Simulation summary

Crystal & System & Method & Remark & Result \\
\hline
low-density amorphous structure of InGaZnO$_4$ at 5.24 grams per cubic centimetre & In atom (neighbours O at 2.10, 2.15, 2.18, 2.26 and 2.30 Å; H at 1.86 Å; nearest metal Ga at 3.00 Å; 1.86 Å from the defect) at interstitial H (charge -1; as H on metal; nearest metals In at 1.9 Å, In at 2.1 Å, Ga at 3.1 Å, Ga at 3.1 Å and Zn at 3.4 Å) & r2SCAN meta-GGA & such values missed their lab check, which had only other elements; a learned potential made the glass; usually not the lowest form at this charge & ¹¹⁵In nuclear quadrupole coupling constant (C_Q) 234 MHz; asymmetry parameter η of the electric field gradient tensor 0.12 \\
amorphous In-Ga-Zn oxide (In:Ga:Zn = 2:1:3) & In atom (neighbours O at 2.05, 2.12, 2.13, 2.17 and 2.22 Å; nearest metal Zn at 2.92 Å; 2.35 Å from the defect) at an O vacancy (charge +2; the missing O was bonded to 2 In and 1 Zn; nearest metals Zn at 2.1 Å, In at 2.2 Å, In at 2.3 Å, In at 3.3 Å and Zn at 3.5 Å) & LAK on r2SCAN geometries & such values missed their lab check, which had only other elements; a learned potential made the glass & ¹¹⁵In nuclear quadrupole coupling constant (C_Q) 336 MHz; asymmetry parameter η of the electric field gradient tensor 0.56 \\
amorphous 10:1:1 indium-gallium-zinc oxide & In atom (bonded to 4 O and 1 H; to 6 O without the defect; 1.94 Å from the defect) at an O vacancy holding one H (charge +1; as H on metal; the missing O was bonded to 3 In; nearest metals In at 2.0 Å, In at 2.3 Å, In at 2.4 Å, In at 3.1 Å and In at 3.6 Å) & r2SCAN meta-GGA & such values missed their lab check, which had only other elements; a learned potential made the glass & ¹¹⁵In nuclear quadrupole coupling constant (C_Q) -219 MHz; asymmetry parameter η of the electric field gradient tensor 0.52 \\
amorphous 1:2:1 indium-gallium-zinc oxide & In atom (bonded to 6 O at 2.07 to 2.47 Å), pristine, quenched model 3 & r2SCAN meta-GGA & such values missed their lab check, which had only other elements; a learned potential made the glass; the sign means little, as η is near 1 & ¹¹⁵In nuclear quadrupole coupling constant (C_Q) 232 MHz; asymmetry parameter η of the electric field gradient tensor 0.95 \\
amorphous In-Zn-O with In:Zn = 1:3 & In atom (bonded to 5 O at 2.07 to 2.16 Å), pristine, quenched model 2 & HSE06 on r2SCAN geometries & such values missed their lab check, which had only other elements; a learned potential made the glass & ¹¹⁵In nuclear quadrupole coupling constant (C_Q) 106 MHz \\
amorphous 4:1:1 indium-gallium-zinc oxide & In atom (bonded to 7 O; to 6 O without the defect; 2.88 Å from the defect) at interstitial H (charge -1; as a hydroxyl; nearest metals In at 2.4 Å, In at 2.5 Å, In at 2.8 Å, In at 2.9 Å and In at 2.9 Å) & r2SCAN meta-GGA & such values missed their lab check, which had only other elements; a learned potential made the glass; it may ionize in a larger cell; metals trap two of the electrons, and in HSE06 such forms are almost never as stable as charge +1; includes a lasting rearrangement of the glass & ¹¹⁵In nuclear quadrupole coupling constant (C_Q) 204 MHz; asymmetry parameter η of the electric field gradient tensor 0.73 \\
amorphous 2:2:1 indium-gallium-zinc oxide & In atom (bonded to 5 O at 2.07 to 2.31 Å), pristine, quenched model 5 & LAK on r2SCAN geometries & such values missed their lab check, which had only other elements; a learned potential made the glass & ¹¹⁵In nuclear quadrupole coupling constant (C_Q) 87 MHz \\
amorphous In-Ga-Zn oxide (In:Ga:Zn = 5:1:6) & In atom (bonded to 5 O; 3.25 Å from the defect) at an O vacancy holding one H (charge +1; as H on metal; the missing O was bonded to 2 In and 2 Zn; nearest metals Zn at 1.9 Å, In at 2.0 Å, In at 2.2 Å, Zn at 2.4 Å and Zn at 3.0 Å) & r2SCAN meta-GGA & such values missed their lab check, which had only other elements; a learned potential made the glass & ¹¹⁵In nuclear quadrupole coupling constant (C_Q) -149 MHz; asymmetry parameter η of the electric field gradient tensor 0.47 \\
amorphous 2:1:1 indium-gallium-zinc oxide & In atom (bonded to 6 O at 2.07 to 2.32 Å), pristine, quenched model 3 & LAK on r2SCAN geometries & such values missed their lab check, which had only other elements; a learned potential made the glass & ¹¹⁵In nuclear quadrupole coupling constant (C_Q) -210 MHz \\
amorphous In-Ga-O with In:Ga = 1:2 & In atom (bonded to 6 O; 2.72 Å from the defect) at interstitial H (charge -1; as a hydroxyl; nearest metals Ga at 2.5 Å, In at 2.6 Å, Ga at 2.7 Å, In at 2.7 Å and In at 3.5 Å) & r2SCAN meta-GGA & such values missed their lab check, which had only other elements; a learned potential made the glass; metals trap two of the electrons, and in HSE06 such forms are almost never as stable as charge +1; includes a lasting rearrangement of the glass & ¹¹⁵In nuclear quadrupole coupling constant (C_Q) -174 MHz; asymmetry parameter η of the electric field gradient tensor 0.88 \\
amorphous 2:3:1 indium-gallium-zinc oxide & In atom (bonded to 5 O at 2.07 to 2.21 Å), pristine, quenched model 1 & r2SCAN meta-GGA & such values missed their lab check, which had only other elements; a learned potential made the glass & ¹¹⁵In nuclear quadrupole coupling constant (C_Q) -144 MHz; asymmetry parameter η of the electric field gradient tensor 0.87 \\
amorphous In-Ga oxide (In:Ga = 3:1) & In atom (bonded to 5 O; to 6 O without the defect; 3.64 Å from the defect) at an O vacancy holding one H (charge +1; as H on metal; the missing O was bonded to 2 In and 1 Ga; nearest metals Ga at 1.8 Å, In at 2.6 Å, In at 2.6 Å, Ga at 2.9 Å and In at 3.6 Å) & LAK on r2SCAN geometries & such values missed their lab check, which had only other elements; a learned potential made the glass; the sign means little, as η is near 1 & ¹¹⁵In nuclear quadrupole coupling constant (C_Q) 283 MHz \\
amorphous 3:1:2 indium-gallium-zinc oxide & In atom (bonded to 6 O; to 5 O without the defect; 3.53 Å from the defect) at interstitial H (charge +1; as a hydroxyl; nearest metals Zn at 2.5 Å, Ga at 2.5 Å, In at 2.6 Å, In at 2.8 Å and In at 2.9 Å) & LAK on r2SCAN geometries & such values missed their lab check, which had only other elements; a learned potential made the glass; the sign means little, as η is near 1 & ¹¹⁵In nuclear quadrupole coupling constant (C_Q) 127 MHz \\
amorphous 5:1:3 indium-gallium-zinc oxide & In atom (bonded to 5 O; 3.34 Å from the defect) at an O vacancy (charge +2; the missing O was bonded to 3 In and 1 Zn; nearest metals Zn at 2.1 Å, In at 2.5 Å, In at 2.8 Å, In at 2.9 Å and Zn at 3.2 Å) & HSE06 on r2SCAN geometries & such values missed their lab check, which had only other elements; a learned potential made the glass; includes a lasting rearrangement of the glass & ¹¹⁵In nuclear quadrupole coupling constant (C_Q) 56 MHz \\
amorphous 1:1:4 indium-gallium-zinc oxide & In atom (with a share of the trapped electrons; neighbours O at 2.08, 2.18, 2.20 and 2.32 Å; nearest metal Zn at 3.10 Å; 3.29 Å from the defect) at an O vacancy holding one H (charge -1; as H on metal; the missing O was bonded to 4 Zn; nearest metals Zn at 1.9 Å, Zn at 2.1 Å, Zn at 2.1 Å, Zn at 2.8 Å and Zn at 3.0 Å) & r2SCAN meta-GGA & such values missed their lab check, which had only other elements; a learned potential made the glass; it may ionize in a larger cell; metals trap two of the electrons, and in HSE06 such forms are almost never as stable as charge +1 & ¹¹⁵In nuclear quadrupole coupling constant (C_Q) -250 MHz; asymmetry parameter η of the electric field gradient tensor 0.38 \\
amorphous 4:2:3 indium-gallium-zinc oxide & In atom (bonded to 6 O at 2.12 to 2.22 Å), pristine, quenched model 6 & HSE06 on r2SCAN geometries & such values missed their lab check, which had only other elements; a learned potential made the glass & ¹¹⁵In nuclear quadrupole coupling constant (C_Q) 117 MHz \\
amorphous In-Ga-O with In:Ga = 1:5 & In atom (bonded to 5 O; 3.57 Å from the defect) at an O vacancy holding one H (charge +1; as H on metal; the missing O was bonded to 1 In and 3 Ga; nearest metals Ga at 2.0 Å, In at 2.3 Å, Ga at 2.4 Å, Ga at 2.9 Å and In at 3.6 Å) & LAK on r2SCAN geometries & such values missed their lab check, which had only other elements; a learned potential made the glass & ¹¹⁵In nuclear quadrupole coupling constant (C_Q) -147 MHz \\
amorphous In-Ga-O with In:Ga = 1:1 & In atom (bonded to 6 O; to 7 O without the defect; 3.28 Å from the defect) at interstitial H (charge -1; as a hydroxyl; nearest metals Ga at 2.4 Å, Ga at 2.5 Å, In at 2.7 Å, In at 2.7 Å and Ga at 2.7 Å) & LAK on r2SCAN geometries & such values missed their lab check, which had only other elements; a learned potential made the glass; metals trap two of the electrons, and in HSE06 such forms are almost never as stable as charge +1; includes a lasting rearrangement of the glass & ¹¹⁵In nuclear quadrupole coupling constant (C_Q) -165 MHz \\
amorphous In-Zn-O with In:Zn = 1:5 & In atom (bonded to 5 O at 2.04 to 2.20 Å), pristine, quenched model 2 & r2SCAN meta-GGA & such values missed their lab check, which had only other elements; a learned potential made the glass & ¹¹⁵In nuclear quadrupole coupling constant (C_Q) -104 MHz; asymmetry parameter η of the electric field gradient tensor 0.54 \\
amorphous 1:3:2 indium-gallium-zinc oxide & In atom (bonded to 6 O at 2.10 to 2.34 Å), pristine, quenched model 3 & HSE06 on r2SCAN geometries & such values missed their lab check, which had only other elements; a learned potential made the glass & ¹¹⁵In nuclear quadrupole coupling constant (C_Q) 274 MHz \\
amorphous 3:1:1 indium-gallium-zinc oxide & In atom (bonded to 5 O; 3.63 Å from the defect) at interstitial H (charge -1; as a hydroxyl; nearest metals In at 2.7 Å, In at 2.7 Å, In at 2.9 Å, In at 3.0 Å and Ga at 3.0 Å) & HSE06 on r2SCAN geometries & such values missed their lab check, which had only other elements; a learned potential made the glass; metals trap two of the electrons, and in HSE06 such forms are almost never as stable as charge +1 & ¹¹⁵In nuclear quadrupole coupling constant (C_Q) -239 MHz \\
amorphous In-Ga-Zn oxide (In:Ga:Zn = 2:1:2) & In atom (bonded to 6 O at 2.11 to 2.35 Å), defect-free, quenched sample 4 & r2SCAN meta-GGA & such values missed their lab check, which had only other elements; a learned potential made the glass; the sign means little, as η is near 1 & ¹¹⁵In nuclear quadrupole coupling constant (C_Q) 75 MHz; asymmetry parameter η of the electric field gradient tensor 0.91 \\
amorphous In-Zn oxide (In:Zn = 5:1) & In atom (bonded to 5 O and 1 H; to 6 O without the defect; 2.31 Å from the defect) at an O vacancy holding one H (charge +1; as H on metal; the missing O was bonded to 3 In and 1 Zn; nearest metals In at 2.0 Å, Zn at 2.5 Å, In at 2.6 Å, In at 2.8 Å and In at 3.0 Å) & r2SCAN meta-GGA & such values missed their lab check, which had only other elements; a learned potential made the glass; the sign means little, as η is near 1 & ¹¹⁵In nuclear quadrupole coupling constant (C_Q) 154 MHz; asymmetry parameter η of the electric field gradient tensor 0.98 \\
amorphous In-Ga oxide (In:Ga = 2:1) & In atom (bonded to 6 O; 3.76 Å from the defect) at an O vacancy holding one H (charge -1; as H on metal; the missing O was bonded to 3 In and 1 Ga; nearest metals In at 1.7 Å, Ga at 2.2 Å, In at 2.2 Å, Ga at 2.5 Å and Ga at 3.5 Å) & r2SCAN meta-GGA & such values missed their lab check, which had only other elements; a learned potential made the glass; metals trap two of the electrons, and in HSE06 such forms are almost never as stable as charge +1 & ¹¹⁵In nuclear quadrupole coupling constant (C_Q) 64 MHz; asymmetry parameter η of the electric field gradient tensor 0.71 \\